| Crystal | Symmetry | System | Functional | Density of states within about 0.4 eV of the Fermi level [states/eV per atom] |
|---|---|---|---|---|
| MoScB2 | No. 38 | - | HSE06 | 0.285 |
| Pt4SrBa8 | No. 2 | neutral Ba_i, 26 atoms per supercell | AM05 | 0.602 |